Simulation summary

r2SCAN+rVV10 run on bare GaAs(110), C atom (in CH3; bonded to 3 H, and to Ga of the surface) of reacted GaMe3 (split into C2H6Ga (on As) and CH3 (on Ga)), coverage 0.74 per nm² (remark: other products may be lower) finished: bond length d(C-H) = 1.09 Å, adsorbate–substrate bond distance d(C–Ga) = 1.97 Å, z coordinate relative to the highest non-hydrogen atom of the slab without adsorbate = 1.6 Å
r2SCAN on r2SCAN+rVV10 geometries run on bare C54-TiSi2(001), Cl atom (bonded to Si) of intact adsorbed SiHCl3, coverage 0.64 per nm² (remark: the thin slab distorts; the surface is metastable, as it has a lower form; at best metastable, as a reacted form is lower; a charge-transfer final state, so the main line may lie higher) finished: final-state Bader charge of Cl, including the core-hole charge = -0.12 e, Bader electron gain ΔN of the adsorbate in response to core ionization (overestimates the transferred charge) = 0.77
LDA on PBEsol geometries run on AlRh in Pm-3m, no. 221, randomly located oxygen interstitial defects (O_i), 11.8 for every 100 atomic sites of the perfect crystal (remark: not fully relaxed) finished: DOS at EF = 0.31 states/(eV atom)
PBEsol at r2SCAN's lattice run on beta-Si3N4, C–C complex (C_Si–C_N), charge 0, Cs symmetry, local vibrational mode: the 2nd highest of 3, mainly a stretch of N-C, in a phonon gap (remark: its lab check passed, but had no case like this; may lie within the host's longitudinal optical band) finished: harm. freq. = 779 cm^-1
r²SCAN run on amorphous phase of In-Ga-Zn-O with 2:2:1 cation stoichiometry, In atom (bonded to 6 O; to 5 O without the defect; 3.30 Å from the defect) at interstitial H (charge -1; as H on metal; nearest metals Zn at 1.9 Å, In at 1.9 Å, In at 2.1 Å, In at 3.2 Å and In at 3.3 Å) (remark: not checked against measurements; a learned potential made the glass; usually not the lowest form at this charge; without the cell's charged background, about 0.2 eV higher per unit of positive charge; with the core hole its sign may differ) finished: initial-state In 1s core-level shift (CLS) from the mean In binding energy in the defect-free film = -0.21 eV, defect-induced initial-state shift in the In 1s binding energy of the same atom = -0.17 eV
binary-encounter-Bethe (BEB) theory on Hartree-Fock orbitals with an ωB97M-V threshold run on gaseous PbF3, name: lead trifluoride (remark: not checked against measurements; too low, as an outer core shell is left out) finished: total electron ionization (EI) cross-section maximum = 5.83 Å², position of the maximum in the electron ionisation cross-section = 108 eV
HSE06 on r2SCAN geometries run on amorphous phase of In-Ga-Zn-O with 10:1:1 cation stoichiometry, O atom (bonded to 4 In; 3.33 Å from the defect) at an O vacancy (charge +2; the missing O was bonded to 2 In, 1 Ga and 1 Zn; nearest metals Zn at 1.9 Å, In at 2.3 Å, In at 2.5 Å, Ga at 2.5 Å and Ga at 3.6 Å) (remark: such values missed their lab check; a learned potential made the glass) finished: C_Q (e²qQ/h) of ¹⁷O = 2.55 MHz
RPBE on r2SCAN geometries run on Zr in P6_3/mmc, no. 194, Li substituting for Zr at the I2 intrinsic stacking fault on (0001) (remark: not checked against measurements) finished: segregation energy at the site closest to the fault plane (negative = bound) = 0.018 eV, segregation energy at the lowest-energy site near the fault (negative = bound) = -0.071 eV